[PBE+D3] cubic Ag2InMg (Fm-3m), uniaxial strain ε = -3% along [111]: calculated band gap = 0.00 eV
[r²SCAN] CaAl2Si2-type As2BaCd2: B0 = 51 GPa
[PET-OMAD-S (machine-learned potential)] carbon, 2D sheet, uniaxial strain of +4.8% in the sheet plane, transverse to the shortest primitive vector: softest optical mode frequency at q = 0 (negative if unstable) = 885.0 cm-1
[GGA-PBE] KBa2PCl2 (P-6m2): mass per unit volume = 3.256 g/cm^3, avg. NN distance rNN = 3.210 Å, lattice parameter a = 4.499 Å, c = 12.09 Å, mean K-site bond distance (CN = 6) = 3.251 Å
[vdW-DF-cx] monoclinic silver plumbite (C2/c), ε_biax = +3% in the (001) plane (remark: doubtful): directionally averaged hole effective mass (harmonic mean) = 1.147 mₑ
[PET-OMat-S+D3(BJ) (machine-learned potential)] monoclinic AgBr4Sc (P2/m): V/N = 28.0 A^3/atom
[r²SCAN] rhombohedral ordered CdSn0.5Ge0.5O3 (R3): V/N = 11.3 A^3/atom
[AM05] gold: B0 = 174 GPa; vs measured: bulk modulus 169 GPa (polycrystal, hard-drawn)